Formula & Theory & Remark & Result \\
\hline
P63mc ZnO(10-10) on Pnma BaCO3(001) & r²SCAN+rVV10 & - & work of separation 1.12 J m-2; shortest nearest-neighbour distance across the interface 2.13 Å; interface dipole barrier 3.30 eV \\
LaGaO₃(110) deposited on NaBiO₃(0001) & r²SCAN+rVV10 & - & work of separation 0.845 J m-2; shortest nearest-neighbour distance across the interface 2.23 Å; interface dipole barrier 1.38 eV \\
α-W(110) deposited on ZrSi₂(010) & r²SCAN+rVV10 & - & work of separation 5.00 J m-2; shortest nearest-neighbour distance across the interface 2.49 Å; work function difference (W minus ZrSi₂) -0.361 eV \\
cubic C(100) deposited on SrCO₃(101) & r²SCAN+rVV10 & - & work of separation 0.345 J m-2; shortest nearest-neighbour distance across the interface 2.84 Å; interface dipole barrier 0.174 eV \\
ZrPtGe(100) deposited on TiGe₂(111) & r²SCAN+rVV10 & - & work of separation 3.13 J m-2; shortest nearest-neighbour distance across the interface 2.46 Å; work function difference (ZrPtGe minus TiGe₂) -0.933 eV \\
Fm-3m NbN(100) on P6/mmm TaB2(10-12) & r²SCAN+rVV10 & - & work of separation 4.00 J m-2; shortest nearest-neighbour distance across the interface 2.10 Å; work function difference (NbN minus TaB₂) -0.944 eV \\
NiSi₂(110) deposited on BeSe(110) & r²SCAN+rVV10 & this method failed a lab check: work of separation & work of separation 0.607 J m-2 \\
Sn(110) deposited on VRh₃(110) & r²SCAN+rVV10 & - & work of separation 4.24 J m-2; shortest nearest-neighbour distance across the interface 2.61 Å; work function difference (Sn minus VRh₃) 0.348 eV \\
P63/mmc La(0001) on I-42d CuInTe2(103) & r²SCAN+rVV10 & this method failed a lab check: work of separation & work of separation 2.14 J m-2 \\
Mo(110) deposited on Bi(0001), coincidence cell 3 & r²SCAN+rVV10 & - & work of separation 2.09 J m-2; shortest nearest-neighbour distance across the interface 2.86 Å; work function difference (Mo minus Bi) 0.528 eV \\
Ti(10-10) deposited on GdNbO₄(010) & r²SCAN+rVV10 & this method failed a lab check: work of separation & work of separation 2.51 J m-2 \\
Li₂CO₃(001) (zabuyelite structure) covered by Sb(0001) & r²SCAN+rVV10 & this method failed a lab check: a work of adhesion's change between two substrates & work of separation 0.210 J m-2; adhesion energy W_ad (capped at twice the metal's surface energy) 0.211 J m-2; contact angle 107 ° \\
Mo(110) deposited on V₆Si₅(110) & r²SCAN+rVV10 & - & work of separation 4.77 J m-2; shortest nearest-neighbour distance across the interface 2.35 Å; work function difference (Mo minus V₆Si₅) -0.296 eV \\
Ni₅Ge₃(100) deposited on Xe(110) & r²SCAN+rVV10 & this method failed a lab check: work of separation & work of separation 0.189 J m-2 \\
La₂Si₂O₇(011) deposited on AlInP₂(112) [zincblende (110)] & r²SCAN+rVV10 & - & work of separation 0.959 J m-2; shortest nearest-neighbour distance across the interface 1.82 Å; interface dipole barrier -1.58 eV \\
CaF₂(110) deposited on La₂Zr₂O₇(110) & r²SCAN+rVV10 & - & work of separation 1.10 J m-2; shortest nearest-neighbour distance across the interface 2.25 Å; interface dipole barrier -0.258 eV \\